DFT results

Task: estimate the DFT (r2SCAN) result for wurtzite Al0.67Sc0.33N with La on 16.7% of the cation sites (stress-free, one quasi-random Al24Sc16La8N48 cell, single domain) (remark: not checked against measurements).
Answer: piezoelectric modulus e33 2.02 C m⁻², piezoelectric modulus e31 -0.70 C m⁻², piezoelectric modulus e15 -0.48 C m⁻² and piezoelectric modulus e31,f of a laterally clamped film -1.85 C m⁻²

Q: What does r2SCAN+rVV10 give for Ca-doped wurtzite ZnO with Ca on 8.33% of cation sites ((0001) growth plane, -2% biaxial strain, one quasi-random Zn₄₄Ca₄O₄₈ simulation cell, free of domain walls) (remark: not checked against measurements)?
A: The piezoelectric modulus e33 is 1.17 C m⁻², the piezoelectric modulus e31 is -0.77 C m⁻², the piezoelectric modulus e15 is -0.60 C m⁻² and the piezoelectric modulus e31,f of a laterally clamped film is -1.39 C m⁻².

Task: estimate the hybrid DFT (HSE06) result for ZrO₂ (polar orthorhombic, Pca2_1) co-doped with Gd on 3.12% and Sc on 3.12% of cation sites, with charge-compensating vacancies on 1.56% of the O sublattice (fully relaxed (zero stress), one Zr₃₀GdScO₆₃ SQS realization, single ferroelectric domain, Voigt axes 1 ∥ long lattice vector and 3 ∥ P counted from fluorite) (remark: not checked against measurements).
Answer: piezoelectric modulus e33 -1.21 C m⁻², piezoelectric modulus e31 -1.69 C m⁻², piezoelectric modulus e32 -1.55 C m⁻², piezoelectric modulus e15 -0.27 C m⁻² and piezoelectric modulus e24 0.65 C m⁻²

Q: What does DFT-LDA give for Ti-substituted wurtzite ZnO (cation-site fraction 4.17%) with compensating cation vacancies (cation-site fraction 4.17%) (zero external stress, random alloy modelled by one Zn₄₄Ti₂O₄₈ SQS, no domain walls) (remark: not checked against measurements)?
A: The piezoelectric modulus e33 is 1.35 C m⁻², the piezoelectric modulus e31 is -0.65 C m⁻², the piezoelectric modulus e15 is -0.47 C m⁻² and the piezoelectric modulus e31,f of a laterally clamped film is -1.36 C m⁻².

Q: What does DFT-LDA give for wurtzite AlN with Zn on 16.7% of the cation sites and Zr on 16.7% of the cation sites ((0001) film at +2% biaxial strain, one quasi-random Al32Zn8Zr8N48 cell, single domain) (remark: not checked against measurements)?
A: The piezoelectric modulus e33 is 2.93 C m⁻², the piezoelectric modulus e31 is -0.64 C m⁻², the piezoelectric modulus e15 is -0.22 C m⁻² and the piezoelectric modulus e31,f of a laterally clamped film is -2.34 C m⁻².

Task: estimate the DFT (r2SCAN) result for aluminum-doped Hf₀.₅Zr₀.₅O₂ in the polar Pca2_1 phase, Al on 6.25% of cation sites with compensating V_O on 1.56% of O sites (biaxially strained (+1%) (001) film, one Hf₁₅Zr₁₅Al₂O₆₃ special quasi-random supercell, monodomain state, direction 1 the long axis and direction 3 the polar axis, with P measured from fluorite) (remark: not checked against measurements).
Answer: piezoelectric modulus e33 -1.43 C m⁻², piezoelectric modulus e31 -2.39 C m⁻², piezoelectric modulus e32 -1.59 C m⁻², piezoelectric modulus e15 -0.44 C m⁻² and piezoelectric modulus e24 0.85 C m⁻²

Q: What does DFT (PBEsol) give for Sc-doped wurtzite AlN with Sc on 33.3% of cation sites ((0001) growth plane, +3% biaxial strain, one quasi-random Al₃₂Sc₁₆N₄₈ simulation cell, free of domain walls) (remark: not checked against measurements; functionals disagree widely)?
A: The piezoelectric modulus e33 is 4.19 C m⁻².

Q: What does DFT (r2SCAN) give for polar orthorhombic (Pca21) ZrO₂ (coherently strained (001) film, -2% biaxial, single ferroelectric domain, 1-axis long, 3-axis parallel to the fluorite-referenced polarization) (remark: not checked against measurements)?
A: The piezoelectric modulus e33 is -0.76 C m⁻², the piezoelectric modulus e31 is -1.02 C m⁻², the piezoelectric modulus e32 is -1.93 C m⁻², the piezoelectric modulus e15 is -0.09 C m⁻² and the piezoelectric modulus e24 is 0.85 C m⁻².